Calculated properties

the aqueous equilibrium [Cd(OH)2(H2O)3] ⇌ [Cd(OH)3(H2O)]⁻ + H2O + H⁺
functional: DLPNO-CCSD(T)/CBS//B3LYP-D4 plus ωB97M-V/SMD solvation with no outer waters and a literature proton hydration energy
remark: the same calculation in ωB97M-V/SMD missed its lab check; the method's mean absolute error on like measurements is 4.4 log units
acidity constant pK_a at 25 °C: 14.3

amorphous InGaO_x (In/Ga = 3/1), O atom (bonded to 2 In and 1 Ga at 1.86 to 2.17 Å), defect-free, melt-quenched sample 4
functional: r2SCAN with semicore states
remark: such values missed their lab check; a learned potential made the glass
C_Q (e²qQ/h) of ¹⁷O: 5.62 MHz

dissociative electron attachment to gas-phase TeH(SH) yielding Te(SH)⁻ + H
functional: r2SCAN-D4//ωB97X-D3(BJ)
remark: not checked against measurements
0 K thermochemical threshold energy: 0.57 eV

gas-phase ion-pair formation e⁻ + SiCl2(OEt) → SiCl2⁻ + OEt⁺ (rearranged) + e⁻
functional: B2GP-PLYP-D3(BJ)//ωB97X-D3(BJ)
remark: not checked against measurements
0 K thermochemical threshold energy: 8.23 eV

α-quartz SiO₂(0001) with a geminal silanol density of 9.7 nm⁻², surface O atom (bonded to H, and to C of the adsorbate; donating an H bond to O; 1.0 Å above the adsorbate-free surface's top heavy atom) beside reacted HCHO (turned into CH3O2 (with OH from the slab, on Si)), adsorption density 0.70 nm⁻²
functional: r2SCAN on r2SCAN+rVV10 geometries
remark: other products may be lower
Bader charge on O in the ground state: -1.25 e
Bader charge of O with the core hole (hole charge included): -0.74 e

Pca2_1 Hf₀.₅Zr₀.₅O₂ (101) slab in vacuum (8 cation layers), polar axis [001], Hf planes alternating with Zr planes, O → 2 F substitution at a coverage of 2 per 37 Å² on each surface
functional: r2SCAN+rVV10
remark: not checked against measurements; includes the effect of the field from its faces' net charge; it may have no barrier to the lower form; only metastable
surface excess energy per unit area, averaged over the top and bottom surfaces and referenced to the crystal and free HF and H₂O at 0 K: -0.150 J/m²
energy with respect to the bulk monoclinic (P21/c) phase and isolated HF and H₂O molecules at 0 K: -4.3 meV per cation
total-energy change per oxygen atom of the bare film replaced by 2 F, with uptake of HF and release of H₂O (exothermic if negative): -2.707 eV
energy relative to the most stable structure found for this film: 34 meV per cation

Pb-for-Sn substitution in a freestanding 1T-phase SnS₂ monolayer
functional: r2SCAN+rVV10
remark: not checked against measurements
formation energy when neutral (from fcc Pb and α-Sn): 1.41 eV

amorphous Ta2O5 with 4.7 OH per nm², MoO2Cl2 adsorbed on a full inhibitor layer of ethanol (bound by EtOH + OH* → C2H5O* + H2O; 4.7 per nm²), less one molecule per cell,, 1.27 nm² cell
functional: rev-vdW-DF2//r2SCAN+rVV10
remark: not checked against measurements; one patch of a glass that a learned potential made; the slab has a lower form
molecular adsorption energy (negative if bound): -0.90 eV

tetragonal Pd₂LaSi₂ (I4/mmm, #139), monocrystalline with (110) top facet, current flow along [1-11], zero surface specularity
functional: r2SCAN + a Boltzmann size-effect model
remark: not checked against measurements; its bulk resistivity comes from a calculation that missed its lab check
resistivity of a 5 nm wide square wire at 295 K: 33.6 μΩ-cm
resistivity of a 10 nm wide square wire at 295 K: 23.7 μΩ-cm
resistivity of a 20 nm wide square wire at 295 K: 18.9 μΩ-cm

bare Si(100), with buckled dimers (p(2×2)), O atom (in C3H9OSi; bonded to Si, and to Si of the surface) of reacted SiMe3(OMe) (split into C3H9OSi (on Si) and CH3 (on Si)), coverage 0.85 per nm²
functional: r2SCAN ΔSCF on r2SCAN+rVV10 geometries
remark: not checked against measurements; other products may be lower
core-level O 1s binding-energy shift (relative to O bonded to C and Si in gaseous SiMe3(OMe)): -1.20 eV
initial-state part of the O 1s shift (relative to O bonded to C and Si in gaseous SiMe3(OMe)): 1.02 eV
final-state (screening) part of the O 1s shift (relative to O bonded to C and Si in gaseous SiMe3(OMe)): -2.22 eV

Pca2_1 HfO₂ (001) slab in vacuum (8 cation layers), polar c axis, 2 H₂O adsorbed on each surface per 26 Å² cell, surfaces labeled by the as-cut polarization
functional: one-shot HSE06 on r2SCAN+rVV10 orbitals and geometries
remark: the same calculation in r2SCAN+rVV10 missed its lab check; the film left that phase as it relaxed, and what it became depends on the search; rough, as the bare film leaves this phase
ΔE per adsorbed H₂O with respect to the clean film (negative when adsorption is favored): -1.214 eV

Ag_6 cluster adsorbed on Cu(100), unreacted with the surface
functional: r2SCAN+rVV10
remark: this method missed its lab check; a larger cell may hold a lower, longer shape
energy of the heaped or upright form less the flat-lying form: 0.74 eV